{"compound": "Fr1 Li1 O3 Pb1", "space_group": "P2_1/m, No. 11", "method": "r²SCAN", "mean Bader basin volume (Fr) [Å³]": 37.8, "mean Bader basin volume (Li) [Å³]": 2.9, "mean Bader basin volume (Pb) [Å³]": 15.1, "mean Bader basin volume (O) [Å³]": 16.6}
{"compound": "Ag3 Cs1 Sm2 Te5", "space_group": "Cmcm, No. 63", "method": "r²SCAN+rVV10", "mean Bader basin volume (Cs) [Å³]": 36.8, "mean Bader basin volume (Ag) [Å³]": 23.1, "mean Bader basin volume (Sm) [Å³]": 19.8, "mean Bader basin volume (Te) [Å³]": 40.0}
{"compound": "Rh1 V1 Zn1", "space_group": "P4/nmm, No. 129", "method": "r²SCAN", "mean Bader basin volume (V) [Å³]": 10.7, "mean Bader basin volume (Rh) [Å³]": 17.3, "mean Bader basin volume (Zn) [Å³]": 12.2}
{"compound": "Cl4 Pb1 Pd1", "space_group": "I-4m2, No. 119", "method": "r²SCAN+rVV10", "mean Bader basin volume (Pb) [Å³]": 22.9, "mean Bader basin volume (Pd) [Å³]": 22.0, "mean Bader basin volume (Cl) [Å³]": 28.9}
{"compound": "In1 Pt1 Sb1", "space_group": "F-43m, No. 216", "method": "r²SCAN", "mean Bader basin volume (Pt) [Å³]": 24.1, "mean Bader basin volume (In) [Å³]": 19.1, "mean Bader basin volume (Sb) [Å³]": 24.7}
{"compound": "Ac1 Ge1 O4 Rb1", "space_group": "P2_1/m, No. 11", "method": "r²SCAN", "mean Bader basin volume (Rb) [Å³]": 28.1, "mean Bader basin volume (Ac) [Å³]": 22.4, "mean Bader basin volume (Ge) [Å³]": 8.2, "mean Bader basin volume (O) [Å³]": 18.2}
{"compound": "F2 K5 O4 V1", "space_group": "Amm2, No. 38", "method": "r²SCAN", "mean Bader basin volume (K) [Å³]": 19.9, "mean Bader basin volume (V) [Å³]": 7.8, "mean Bader basin volume (O) [Å³]": 19.0, "mean Bader basin volume (F) [Å³]": 18.1}
{"compound": "CeCrS3", "space_group": "Pnma", "method": "r²SCAN", "mean Bader basin volume (Ce) [Å³]": 19.0, "mean Bader basin volume (Cr) [Å³]": 9.8, "mean Bader basin volume (S) [Å³]": 22.8}